DFT results

| crystal | space group | theory | mean Bader basin volume (Pb) [Å³] | mean Bader basin volume (Ti) [Å³] | mean Bader basin volume (As) [Å³] | mean Bader basin volume (O) [Å³] |
|---|---|---|---|---|---|---|
| Pb2TiO(AsO4)2 | P21/c | r2SCAN | 20.6 | 7.1 | 7.6 | 14.0 |